Simulation summary

GGA-PBE gives a (001)-oriented surface of stolzite (lead tungsten oxide) (12.2 Å slab) a mean NN distance of 1.931 Å, a height difference between the highest and lowest nuclei in the film of 10.98 Å and a shortest interatomic distance of 1.772 Å.

GGA-PBEsol predicts that a (11-20)-oriented surface of CuPt-ordered GaInSb2 (4.5 Å slab) has an E_surf of 0.41 J/m^2.